Simulation summary

## Zr₁₀ON₁₀ (R3m)
r2SCAN meta-GGA results
V/N: 12 Å^3/atom

## K₂Na₂TlHg₂VS₈ (P2)
HSE06 hybrid DFT results
calculated Eg: 2.3 eV